First-principles data

Zn<sub>3</sub>S<sub>2</sub>Se (Cm, No. 8) by MACE-MPA-0 (machine-learned potential) → volume 21.4 A^3/atom
CuPt-ordered In<sub>0.5</sub>Ga<sub>0.5</sub>As (R3m, No. 160), (0001) plane strained biaxially by +1.5% by PBEsol → volume 26.0 A^3/atom